compound, symmetry, method, density of states effective mass for electrons [m_e], effective density of states for electrons at T = 300 K [cm⁻³], spacing of the two lowest conduction bands in the spin channel of the CBM [eV], hole effective mass [m_e], density of states effective mass of holes [m_e], VB effective density of states at 300 K [cm⁻³]
orthorhombic Cs2MnZrS4, Fddd, r2SCAN+rVV10, 3.9, 1.9e+20, 0.00, 3.7, 7.5, 5.1e+20
triclinic Cs2Fe2O(PO4)2, P-1, r2SCAN+U, 30, 4.1e+21, 0.03, 19, 13, 1.2e+21